| Formula | Space group | System | Theory | Remark | Result |
|---|---|---|---|---|---|
| chalcopyrite In0.5Ga0.5P | - | Si-on-Ga substitution | HSE06 | - | ε(+/0) − E_v 1.95 eV; E_c − ε(+/0) 0.01 eV |
| Li3P7 | P212121 | vacancy on the P sublattice, 4a site at (0.03, 0.94, 0.57) | DD-RSH-CAM | further charges may be stable | ε(-/2-) − E_v 1.69 eV; E_c − ε(-/2-) 1.19 eV; ε(2-/3-) − E_v 2.30 eV; E_c − ε(2-/3-) 0.58 eV |
| alpha-KHF2 | I4/mcm | S on F's site | HSE06 | further charges may be stable | ε(0/-) − E_v 5.24 eV; E_c − ε(0/-) 4.16 eV |
| YCuSe2 | P2/m | Y antisite on the Cu site | r2SCAN with HSE06 band edges | further charges may be stable | ε(2+/+) − E_v 1.42 eV; E_c − ε(2+/+) 0.19 eV |